Simulation summary

Q: What does r2SCAN give for the (100) facet of Fe2Ca2Si2C (C2/m, #12) (terminated by half a plane of C, with Ca beneath)?
A: The Δz of surface C (positive away from the slab center) is -0.39 Å.

Q: What does r2SCAN give for the (110) surface of Ti4ON3 (Pm-3m) (ending in half a plane of Ti2N2 over Ti2ON)?
A: The Δz of surface Ti (positive away from the slab center) is -0.27 Å and the Δz of surface N (positive away from the slab center) is -0.08 Å.

Task: estimate the r²SCAN+rVV10 result for the (010) facet of chromium(VI) oxide (CrO3) (Ama2, #40) (O-terminated, with O beneath).
Answer: Δz of surface O (positive away from the slab center) 0.05 Å

Task: estimate the r2SCAN result for the (110) facet of BeAg2SiSe4 (I-4, #82) (terminated by half a plane of AgBe, with Se beneath).
Answer: Δz of surface Ag (positive away from the slab center) -0.71 Å and Δz of surface Be (positive away from the slab center) -1.25 Å

Task: estimate the r2SCAN result for the (101) surface of Sc2RuIn (P4/mmm) (ending in half a plane of Ru over Sc).
Answer: Δz of surface Ru (positive away from the slab center) -0.43 Å

Task: estimate the r2SCAN result for the (011) surface of CoAs (Pnma) (ending in As over Co).
Answer: Δz of surface As (positive away from the slab center) -0.04 Å

Q: What does r2SCAN give for the (100) facet of Al5Ru6Cr (Cmmm, #65) (Al5Ru6Cr-terminated, with Al5Ru6Cr beneath)?
A: The Δz of surface Cr (positive away from the slab center) is -0.18 Å and the Δz of surface Ru (positive away from the slab center) is -0.03 Å.

Task: estimate the r2SCAN result for the (100) facet of RuLaSi3 (I4mm, #107) (RuLaSi3-terminated, with RuLaSi3 beneath).
Answer: Δz of surface La (positive away from the slab center) -0.10 Å, Δz of surface Ru (positive away from the slab center) -0.04 Å and Δz of surface Si (positive away from the slab center) -0.06 Å

Task: estimate the r²SCAN+rVV10 result for the (010) facet of GaK3Te3 (P2_1/c, #14) (KTe-terminated, with KTe and K beneath).
Answer: Δz of surface Te (positive away from the slab center) -0.29 Å and Δz of surface K (positive away from the slab center) -0.26 Å

Task: estimate the r2SCAN result for the (011) surface of ZrCu (P21/m) (ending in Cu over Zr).
Answer: Δz of surface Cu (positive away from the slab center) -0.04 Å

Q: What does r²SCAN+rVV10 give for the (100) facet of indium monoselenide (InSe) (Pnnm, #58) (Se-terminated, with In and Se beneath)?
A: The Δz of surface Se (positive away from the slab center) is 0.35 Å.

Task: estimate the r2SCAN result for the (111) facet of PdRuNb6 (Pm-3, #200) (terminated by half a plane of Pd, with 3 Nb beneath).
Answer: Δz of surface Pd (positive away from the slab center) -0.30 Å

Task: estimate the r²SCAN+rVV10 result for the (001) facet of NdKGeS4 (P2_1, #4) (K-terminated, with S beneath).
Answer: Δz of surface K (positive away from the slab center) -0.20 Å

Q: What does r2SCAN give for the (01-18) surface of CaVO3 (R-3c) (ending in O over CaVO)?
A: The Δz of surface O (positive away from the slab center) is 0.47 Å.

Q: What does r2SCAN give for the (10-1) facet of RuCu2O5 (C2/m, #12) (O-terminated, with O beneath)?
A: The Δz of surface O (positive away from the slab center) is 0.09 Å.

Q: What does r2SCAN give for the (100) facet of In5Rh2Ba (Immm, #71) (In5Rh2Ba-terminated, with In5Rh2Ba beneath)?
A: The Δz of surface Rh (positive away from the slab center) is -0.24 Å and the Δz of surface Ba (positive away from the slab center) is -0.02 Å.

Q: What does r2SCAN give for the (100) surface of Al2Ge2O7 (P21/c) (ending in O over Al)?
A: The Δz of surface O (positive away from the slab center) is 0.08 Å.

Task: estimate the r²SCAN+U result for the (001) surface of FeNbO4 (C2/m) (ending in O over O and FeO).
Answer: Δz of surface O (positive away from the slab center) 0.02 Å

Task: estimate the r2SCAN result for the (001) facet of triclinic W2La2O9 (O-terminated, with O and O beneath).
Answer: Δz of surface O (positive away from the slab center) 0.06 Å

Q: What does r2SCAN give for the (001) facet of α-tungsten(VI) oxide (P4/ncc, #130) (terminated by half a plane of O, with W, 4 O, W and 2 O beneath)?
A: The Δz of surface O (positive away from the slab center) is 0.14 Å.

Q: What does r2SCAN give for the (001) surface of RhSi (Pnma) (ending in Si over Rh)?
A: The Δz of surface Si (positive away from the slab center) is -0.22 Å.

Q: What does r²SCAN+U give for the (10-1) facet of NiNdB5O10 (P2_1/c, #14) (O-terminated, with B (out of BO), half a plane of O, O (out of BO) and O beneath)?
A: The Δz of surface O (positive away from the slab center) is -0.06 Å.

Q: What does r2SCAN give for the (100) surface of PtAlSi (F-43m) (ending in half a plane of Pt over AlSi)?
A: The Δz of surface Pt (positive away from the slab center) is -0.39 Å.

Task: estimate the r2SCAN result for the (111) facet of barium hexaboride (BaB6) (Pm-3m, #221) (terminated by 3 B, with Ba beneath).
Answer: Δz of surface B (positive away from the slab center) -0.26 Å

Q: What does r²SCAN+rVV10 give for the (100) facet of MgSrBaAsP (Cmc2_1, #36) (MgSrBaAsP-terminated, with MgSrBaAsP beneath)?
A: The Δz of surface Ba (positive away from the slab center) is -0.09 Å, the Δz of surface Sr (positive away from the slab center) is -0.14 Å, the Δz of surface Mg (positive away from the slab center) is -0.03 Å, the Δz of surface As (positive away from the slab center) is 0.13 Å and the Δz of surface P (positive away from the slab center) is -0.25 Å.

Task: estimate the r2SCAN result for the (310) facet of In5Ti2 (P4/mbm, #127) (In-terminated, with Ti beneath).
Answer: Δz of surface In (positive away from the slab center) 0.13 Å

Q: What does r2SCAN give for the (10-10) facet of PdNiBa6 (P-31c, #163) (terminated by half a plane of Ba4Ni2, with Ba4Pd beneath)?
A: The Δz of surface Ba (positive away from the slab center) is -0.38 Å and the Δz of surface Ni (positive away from the slab center) is -2.22 Å.

Q: What does r²SCAN+rVV10 give for the (001) facet of Sn3MgTe4 (P4/mmm, #123) (terminated by half a plane of SnTe, with Sn beneath)?
A: The Δz of surface Sn (positive away from the slab center) is -0.49 Å and the Δz of surface Te (positive away from the slab center) is -0.20 Å.

Task: estimate the r2SCAN result for the (100) facet of IrNiO4 (I4_1md, #109) (O-terminated, with NiIrO2 beneath).
Answer: Δz of surface O (positive away from the slab center) 0.06 Å

Task: estimate the r2SCAN result for the (31-1) surface of BaAl4O7 (C2/c) (ending in O (out of AlO) over half a plane of O, Al (out of AlO) and O).
Answer: Δz of surface O (positive away from the slab center) -0.87 Å

Q: What does r2SCAN give for the (110) facet of copper(I) hexafluoroantimonate (CuSbF6) (Fm-3m, #225) (terminated by 2 F, with CuSbF2 beneath)?
A: The Δz of surface F (positive away from the slab center) is 0.02 Å.

Task: estimate the r2SCAN result for the (11-20) facet of AlCa3Na3P4 (P6_3mc, #186) (terminated by Na (out of NaCaP), with CaP (out of NaCaP) and NaCaAlP2 beneath).
Answer: Δz of surface Na (positive away from the slab center) -0.14 Å